DFT results

Cs2Se2O5 (space group C2/c)
functional: r²SCAN+rVV10
net magnetization: 0.0 μB per atom

Ca₄Cu₂P₃I (space group P-3m1)
functional: r²SCAN
net magnetization: 0.0 μB per atom

Li₂CdBr₄ (space group I-42m)
functional: r²SCAN+rVV10
net magnetization: 0.0 μB per atom

Zr₃Pd₄Bi₄ (space group Amm2)
functional: r²SCAN+rVV10
net magnetization: 0.0 μB per atom

ScIr₂Al (space group Fm-3m)
functional: GGA-PBEsol
net magnetization: 0.0 μB per atom

La5LuF18 (space group P1)
functional: r²SCAN
net magnetization: 0.0 μB per atom

PdAs₂ (space group Pnnm)
functional: r²SCAN
net magnetization: 0.0 μB per atom

UB₂O₆ (space group C2)
functional: r²SCAN+rVV10
net magnetization: 0.0 μB per atom

BaAl₂Te₄ (space group I422)
functional: r²SCAN
net magnetization: 0.0 μB per atom

Ag3SbSe4 (space group Pmn21)
functional: r²SCAN+rVV10
net magnetization: 0.0 μB per atom

orthorhombic FeS₂
functional: r²SCAN
net magnetization: 0.0 μB per atom

SrNiO₂ (space group Cmcm)
functional: r²SCAN+U+rVV10
net magnetization: 0.0 μB per atom

BaPt (space group P6₃/mmc)
functional: GGA-PBEsol
net magnetization: 0.0 μB per atom

NaPtGe₃ (space group I4mm)
functional: r²SCAN
net magnetization: 0.0 μB per atom

SnBr₂Cl₄ (space group C222)
functional: GGA-PBE
net magnetization: 0.0 μB per atom

Hf₃Hg₂B₄ (space group P-6m2)
functional: r²SCAN+rVV10
net magnetization: 0.0 μB per atom